Computed values

r²SCAN+rVV10 predicts that SiMeCl3 adsorbed on fluorinated α-Al2O3(0001), with 15.3 bridging F per nm² (molecular adsorbate, areal density 0.73 nm⁻²) has a deformation energy of the surface of 0.00 eV, a deformation energy of the adsorbate of 0.00 eV, an interaction energy of the deformed adsorbate and surface of -0.33 eV and a nonlocal dispersion term of the adsorption energy of -0.26 eV.
r²SCAN+rVV10 predicts that Sc(MeCp)3 adsorbed on α-cristobalite SiO2(101) with 4.9 single silanols per nm² (molecular adsorbate, areal density 0.61 nm⁻²) (remark: partly dissociated, with a bond stretched by over 18%) has a deformation energy of the surface of 0.28 eV, a deformation energy of the adsorbate of 0.52 eV, an interaction energy of the deformed adsorbate and surface of -1.97 eV and a nonlocal dispersion term of the adsorption energy of -0.62 eV.
r²SCAN+rVV10 gives SiH2(NEt2)2 adsorbed on hydroxylated monoclinic HfO2(-111), with 2.3 terminal OH and 2.3 bridging OH per nm² (molecular adsorbate, areal density 0.57 nm⁻²) a deformation energy of the surface of 1.44 eV, a deformation energy of the adsorbate of 4.02 eV, an interaction energy of the deformed adsorbate and surface of -6.92 eV and a nonlocal dispersion term of the adsorption energy of -1.00 eV.
r²SCAN+rVV10 gives Pt(MeCp)Me3 adsorbed on fluorinated wurtzite ZnO(10-10), with 11.9 F per nm² (molecular adsorbate, areal density 0.75 nm⁻²) (remark: the surface is metastable, as it has a lower form; a bond of the surface opens) a deformation energy of the surface of 0.93 eV, a deformation energy of the adsorbate of 0.24 eV, an interaction energy of the deformed adsorbate and surface of -2.20 eV and a nonlocal dispersion term of the adsorption energy of -0.47 eV.
r²SCAN+rVV10 gives trifluoroacetylacetone (enol) adsorbed on Ru(0001), with a full layer of H in fcc hollows (molecular adsorbate, areal density 0.99 nm⁻²) a deformation energy of the surface of 0.00 eV, a deformation energy of the adsorbate of 0.01 eV, an interaction energy of the deformed adsorbate and surface of -0.67 eV and a nonlocal dispersion term of the adsorption energy of -0.52 eV.
r²SCAN+rVV10 predicts that Ti(NMe2)4 adsorbed on Si(100)-(2×1), with one F on each dimer atom (molecular adsorbate, areal density 0.85 nm⁻²) (remark: partly dissociated, with a bond stretched by over 18%; at best metastable, as a reacted form is lower in r2SCAN+rVV10) has a deformation energy of the surface of 2.27 eV, a deformation energy of the adsorbate of 1.46 eV, an interaction energy of the deformed adsorbate and surface of -5.04 eV and a nonlocal dispersion term of the adsorption energy of -0.79 eV.
r²SCAN+rVV10 gives HNEtMe adsorbed on bare monoclinic ZrO2(-111) (coverage 0.75 per nm², intact) a deformation energy of the surface of 0.19 eV, a deformation energy of the adsorbate of 0.06 eV, an interaction energy of the deformed adsorbate and surface of -1.83 eV and a nonlocal dispersion term of the adsorption energy of -0.39 eV.
r²SCAN+rVV10 predicts that CoCp(CO)2 adsorbed on β-Si3N4(0001) with 6.0 OH and 6.0 NH per nm² (molecular adsorbate, areal density 0.67 nm⁻²) (remark: the surface is metastable, as it has a lower form) has a deformation energy of the surface of 0.16 eV, a deformation energy of the adsorbate of 0.01 eV, an interaction energy of the deformed adsorbate and surface of -0.83 eV and a nonlocal dispersion term of the adsorption energy of -0.39 eV.
r²SCAN+rVV10 predicts that H2O adsorbed on GaN(0001), with H on three in four of the top Ga atoms (coverage 0.95 per nm², intact) (remark: the slab has an unscreened polarization field) has a deformation energy of the surface of 0.17 eV, a deformation energy of the adsorbate of 0.02 eV, an interaction energy of the deformed adsorbate and surface of -1.60 eV, a nonlocal dispersion term of the adsorption energy of -0.14 eV, a zero-point energy change on adsorption of 0.10 eV and a highest harmonic wavenumber of the adsorbate of 3680 cm-1.
r²SCAN+rVV10 gives EtOH adsorbed on W(110), with half a layer of O in threefold hollows (2×1) (coverage 0.88 per nm², intact) a deformation energy of the surface of 0.08 eV, a deformation energy of the adsorbate of 0.07 eV, an interaction energy of the deformed adsorbate and surface of -1.18 eV and a nonlocal dispersion term of the adsorption energy of -0.35 eV.
r²SCAN+rVV10 predicts that tBuNHNH2 adsorbed on bare Cu(111) (molecular adsorbate, areal density 1.14 nm⁻²) has a deformation energy of the surface of 0.12 eV, a deformation energy of the adsorbate of 0.13 eV, an interaction energy of the deformed adsorbate and surface of -1.63 eV and a nonlocal dispersion term of the adsorption energy of -0.51 eV.
r²SCAN+rVV10 predicts that Hf(OEt)4 adsorbed on TiN(111), with a full layer of NH in the places of the next N (molecular adsorbate, areal density 0.68 nm⁻²) (remark: an idealized termination) has a deformation energy of the surface of 0.79 eV, a deformation energy of the adsorbate of 2.91 eV, an interaction energy of the deformed adsorbate and surface of -5.07 eV and a nonlocal dispersion term of the adsorption energy of -1.01 eV.
r²SCAN+rVV10 predicts that EtSH adsorbed on hydroxylated anatase TiO2(001), with 4.7 terminal OH per nm² (molecular adsorbate, areal density 0.78 nm⁻²) (remark: the real surface's reconstruction is left out) has a deformation energy of the surface of 0.33 eV, a deformation energy of the adsorbate of 0.04 eV, an interaction energy of the deformed adsorbate and surface of -1.05 eV and a nonlocal dispersion term of the adsorption energy of -0.30 eV.
r²SCAN+rVV10 gives Si(OEt)4 adsorbed on bare cubic TaN(100), distorted (coverage 0.65 per nm², intact) (remark: the thin slab distorts; the surface is metastable, as it has a lower form) a deformation energy of the surface of 0.42 eV, a deformation energy of the adsorbate of 3.77 eV, an interaction energy of the deformed adsorbate and surface of -7.61 eV and a nonlocal dispersion term of the adsorption energy of -1.04 eV.